HSE06 on r²SCAN geometries (VASP) run on GaP (gallium phosphide) (space group No. 216), Sn substituting for Ga at the (110) antiphase boundary, after lateral translation from the ideal structure, q = +1, ΔE = E(defect at fault) − E(defect in bulk) (remark: not checked against measurements) finished: site energy (0.9 Å from the fault's middle, beside 3 P and 1 Ga) = -0.324 eV, site energy (2.9 Å from the fault's middle, beside 4 P) = -0.014 eV
scalar-relativistic r²SCAN run on an isolated pair of neutral Cl and Bi atoms, lowest electronic state found, classical scattering by the repulsive part of the potential, Bi striking Cl at rest, by laboratory energy (remark: not checked against measurements) finished: nuclear stopping cross section (at 690 eV) = 827 eV Å², nuclear stopping cross section (at 2069 eV) = 1500 eV Å², nuclear stopping cross section (at 6895 eV) = 2650 eV Å², nuclear stopping cross section (at 20685 eV) = 4040 eV Å²
scalar-relativistic r²SCAN run on two-atom system of uncharged C and Ca in free space, μ < 0 if Ca is δ−, lowest-energy electronic solution found finished: dipole moment (0.35 Å apart) = 2.28 D, dipole moment (0.4 Å apart) = 1.57 D, dipole moment (0.45 Å apart) = 0.77 D, dipole moment (0.5 Å apart) = 0.04 D, dipole moment (0.6 Å apart) = -0.15 D, dipole moment (0.7 Å apart) = 0.79 D
PBEsol ΔSCF on r²SCAN+rVV10 geometries run on hydroxyl-covered (0001) face of alpha-Al2O3 bearing 15.3 bridged OH groups per square nanometre, surface O atom (bonded to H and 2 Al, and to Zn of the adsorbate; donating 2 H bonds to O; level with the adsorbate-free surface's top heavy atom; one of 2 alike) beside intact adsorbed ZnCl2, at a coverage of 0.73/nm² (remark: its lab check passed, but had no case like this) finished: core-level O 1s binding energy (from the vacuum level of the adsorbate-free surface, calibrated to one measured line) = 535.98 eV, core-level O 1s binding-energy shift (relative to the substrate's own line) = 1.64 eV
PBE0-D3(BJ)//ωB97X-D3(BJ) run on gaseous SnCl2(NCMe), name: (acetonitrile)dichlorotin (remark: not checked against measurements) finished: vertical ionization energy = 9.40 eV, adiabatic ionization energy = 8.38 eV, vertical electron affinity = 0.50 eV, adiabatic electron affinity (the anion is in loosely held pieces) = 1.54 eV, anion vertical detachment energy (the anion is in loosely held pieces) = 2.23 eV
r²SCAN+rVV10 run on Al-doped m-ZrO2 (space group P21/c), 6.25 cat.% Al, with 1.56% compensating and 3.12% uncompensated vacancies on the O sites, fully relaxed, single Zr30Al2O61 SQS finished: mean Bader charge of Al = 2.59 e, mean Bader charge of Zr = 2.60 e, mean Bader charge of O = -1.36 e
rev-vdW-DF2 run on the reaction Al(N(CH3)2)(EtCp)* → Al(N(CH3)2)* + (EtCp)* on Al/Ir-terminated IrAl(110) finished: Al-C distance in the transition state (breaking bond) = 2.74 Å, magnitude of the transition state's imaginary frequency (rigid slab) = 147 cm-1, net Bader charge on the adsorbate in the transition state = 0.68 e, zero-point correction to the forward barrier = -0.03 eV
r²SCAN+rVV10 run on Ir(111) with Zr in a quarter of its top layer (remark: the added element's arrangement is assumed) finished: work function = 4.77 eV
LDA on r²SCAN+rVV10 geometries run on polar o-phase (Pca21) HfO2 (101) film with 8 layers of metal ions and vacuum on both sides, polar c axis, -1.5% in-plane biaxial strain, 1 OH⁻ on the P+ face and 1 H⁺ on the P− face per 35 Å² (remark: not checked against measurements; sensitive to the arrangement of H) finished: vacuum level at the polarization's positive face minus that at its negative face = 0.06 eV
B2GP-PLYP-D3(BJ)//ωB97X-D3(BJ) run on electron-impact cracking of CF3Br gas to CF3⁺ + Br + 2e⁻ (remark: this method's mean absolute error is over its lab check's limit) finished: thermochemical threshold energy at 0 K = 11.92 eV
rev-vdW-DF2//r²SCAN+rVV10 run on amorphous Si3N4 with surface densities of 4.3 NH2 and 4.3 NH per nm², reaction N-H* + Ru(dmpd)2 → N-Ru(dmpd)* + Hdmpd (Ru(dmpd)2 = bis(2,4-dimethylpentadienyl)ruthenium) at a full inhibitor layer of acetylacetone (enol) (bound by Hacac + NH2* → C5H7O2* + NH3; 3.4 per nm²), less one molecule per cell,, cell footprint 1.16 nm² (remark: not checked against measurements; a higher saddle may lie on the way; its edge-sharing tetrahedra may be unusually reactive; one patch of a glass that a learned potential made; the slab has a lower form) finished: transition-state energy (relative to the separated reactants) = 1.95 eV, activation barrier (from the adsorbed state) = 2.75 eV, shift of the transition-state energy by the inhibitor (inhibited less uninhibited surface, each at its best site) = 1.57 eV
PBEsol with a finer k-mesh on r²SCAN+rVV10 geometries run on RhAl/Hf0.5Zr0.5O2/RhAl capacitor (polar Pca2_1 (001) film, (110) electrodes, short-circuited), ferroelectric: ordered alloy, 8 cation layers, single domain, electrodes: CsCl-type RhAl strained to the ferroelectric, interfaces: abrupt, polarization reference: cubic fluorite (remark: the same calculation in r2SCAN+rVV10 missed its lab check; includes any change in the interface's bonding) finished: change in the electron barrier on polarization switching (pointing away from the electrode minus toward it) = -0.32 eV